First-principles data

Calculations on SrTiC [Pmmn] with r²SCAN yield a largest local moment of 0.25 μB, a saturation magnetic polarisation J<sub>s</sub> of 0.00 T, an absolute DOS spin polarization at E<sub>F</sub> of 0.00 % and a min(E<sub>non</sub>-FM) − E<sub>FM</sub> of -26 meV per magnetic atom.
Calculations on MnInAlSe4 [I-4] with r2SCAN+rVV10 yield a largest local moment of 4.29 μB, a saturation magnetic polarisation J<sub>s</sub> of 0.00 T and a min(E<sub>non</sub>-FM) − E<sub>FM</sub> of -7 meV per magnetic atom.
With r²SCAN, we obtain for CsMn<sub>2</sub>SbBr<sub>2</sub> [Cmcm] a largest local moment of 4.18 μB, a saturation magnetic polarisation J<sub>s</sub> of 0.00 T and a min(E<sub>non</sub>-FM) − E<sub>FM</sub> of -284.2 meV per magnetic atom.
With r2SCANh, we obtain for VSbO4 [I41md] a largest local moment of 1.53 μB, a saturation magnetic polarisation J<sub>s</sub> of 0.36 T and a min(E<sub>non</sub>-FM) − E<sub>FM</sub> of 2 meV per magnetic atom.